Calculated properties

Crystal	Space group	Functional	Result
ZrPtCuZn	F-43m	r2SCAN meta-GGA	DOS at E_F with SOC 0.59 per eV per atom; cohesive energy including spin-orbit coupling 4.61 eV per atom
Sr2Ir4InGa3	P-4m2	r2SCAN meta-GGA	DOS at E_F with SOC 0.40 per eV per atom
YIrPdSi2	I-4m2	r2SCAN meta-GGA	DOS at E_F with SOC 0.50 per eV per atom
Cr2PdAu6	C2/m	r2SCAN meta-GGA	DOS at E_F with SOC 0.32 per eV per atom
KCd4Sb3	R-3m	r²SCAN+rVV10	DOS at E_F with SOC 0.04 per eV per atom
VW7	P4/mmm	r2SCAN meta-GGA	DOS at E_F with SOC 0.34 per eV per atom; cohesive energy including spin-orbit coupling 7.28 eV per atom
Ti2Ni9Ir	C2/m	r2SCAN meta-GGA	DOS at E_F with SOC 0.87 per eV per atom; cohesive energy including spin-orbit coupling 5.03 eV per atom
LaSnOSe2	P4/nmm	r²SCAN+rVV10	DOS at E_F with SOC 0.17 per eV per atom
Mn2Co5SnB2	P4/mbm	r2SCAN meta-GGA	DOS at E_F with SOC 0.50 per eV per atom
PaPuZr2N4	P2/m	r2SCAN meta-GGA	DOS at E_F with SOC 0.54 per eV per atom
Am7O12	R-3	r2SCAN meta-GGA	DOS at E_F with SOC 0.55 per eV per atom
Ce2ThN3	P-3m1	r2SCAN meta-GGA	DOS at E_F with SOC 0.75 per eV per atom
La3Pt2Sn3	Cmcm	r2SCAN meta-GGA	DOS at E_F with SOC 0.33 per eV per atom
Hf3Zn11	Immm	r2SCAN meta-GGA	DOS at E_F with SOC 0.41 per eV per atom; cohesive energy including spin-orbit coupling 2.65 eV per atom
SrIr4Si3	P4/mmm	r2SCAN meta-GGA	DOS at E_F with SOC 0.38 per eV per atom
Mg2SnBi	P4/mmm	r²SCAN+rVV10	DOS at E_F with SOC 0.40 per eV per atom
Rh5PtAl6	Cmmm	r2SCAN meta-GGA	DOS at E_F with SOC 0.29 per eV per atom; cohesive energy including spin-orbit coupling 5.53 eV per atom
MgIr5Ga4	P4/mmm	r2SCAN meta-GGA	DOS at E_F with SOC 0.15 per eV per atom
Ag2AuF6	C2/c	r2SCAN meta-GGA	DOS at E_F with SOC 0.14 per eV per atom
Ti8Bi	I4/mmm	r2SCAN meta-GGA	DOS at E_F with SOC 1.02 per eV per atom
ScHfIrAu	P4mm	r2SCAN meta-GGA	DOS at E_F with SOC 0.76 per eV per atom
Nb2VW3Mo6	Immm	r2SCAN meta-GGA	DOS at E_F with SOC 0.45 per eV per atom
CaHf2Ni9	R-3m	r2SCAN meta-GGA	DOS at E_F with SOC 0.81 per eV per atom; cohesive energy including spin-orbit coupling 4.91 eV per atom
La2NiPtC	P4/mmm	r2SCAN meta-GGA	DOS at E_F with SOC 0.46 per eV per atom; cohesive energy including spin-orbit coupling 5.61 eV per atom
Ca2MgPtO6	C2/m	r2SCAN meta-GGA	DOS at E_F with SOC 0.37 per eV per atom; cohesive energy including spin-orbit coupling 4.92 eV per atom
Sr2Pt4AgSb3	P-4m2	r2SCAN meta-GGA	DOS at E_F with SOC 0.38 per eV per atom
Rh5PdSn3	P63/mcm	r2SCAN meta-GGA	DOS at E_F with SOC 0.86 per eV per atom
NbRh2Pt6	P42/mnm	r2SCAN meta-GGA	DOS at E_F with SOC 0.95 per eV per atom; cohesive energy including spin-orbit coupling 5.70 eV per atom
Ti2Pt2Cu	P4/mbm	r2SCAN meta-GGA	DOS at E_F with SOC 0.60 per eV per atom; cohesive energy including spin-orbit coupling 5.36 eV per atom
Ra2EuRhO6	Fm-3m	r2SCAN meta-GGA	DOS at E_F with SOC 0.31 per eV per atom
La2PtCu3	Fmmm	r2SCAN meta-GGA	DOS at E_F with SOC 0.76 per eV per atom; cohesive energy including spin-orbit coupling 4.59 eV per atom
TiNiPtIn	F-43m	r2SCAN meta-GGA	DOS at E_F with SOC 0.81 per eV per atom